Computed values

vacuum-separated Hf$_{0.5}$Zr$_{0.5}$O$_2$ (001) slab containing 6 cation planes and constructed from the non-centrosymmetric orthorhombic structure (space group Pca2_1), P along c, Hf/Zr alternating planes, 1×2, +P face capped with 2 OH⁻ and −P face with 2 H⁺, 1×Zn_Hf and 1×V_O per 53 Å² cell, dopants in the topmost cation layer at the OH⁻-capped +P face; LDA on r²SCAN+rVV10 geometries (remark: the same calculation in r2SCAN+rVV10 missed its lab check; the doped film is only metastable; the doped film is only metastable with the dopants in the middle; includes a rearrangement of a face with the dopants in the middle); segregation energy from the film's middle (negative if favorable) -0.887 eV per Zn
free-standing SnO$_2$(110) thin film (rutile, P42/mnm, 6 cation layers), bare 2×1 supercell of 43 Å² with 1 Zn substituting for Sn and 1 O vacancy, dopants in cation layer 2 from the surface; PBEsol on r²SCAN+rVV10 geometries (remark: the same calculation in r2SCAN+rVV10 missed its lab check); segregation energy from the film's middle (negative if favorable) -0.055 eV per Zn
a free-standing (100) film of 6 cation layers cut from polar orthorhombic (Pca21) ZrO2, polar axis c, 1×2 cell, bare, doped with 1 Zn for Zr and 1 O vacancy per 51 Å² cell, dopants in the second cation layer; LDA on r²SCAN+rVV10 geometries (remark: the same calculation in r2SCAN+rVV10 missed its lab check; the doped film is only metastable with the dopants in the middle; includes a rearrangement of a face with the dopants in the middle); segregation energy from the film's middle (negative if favorable) -0.876 eV per Zn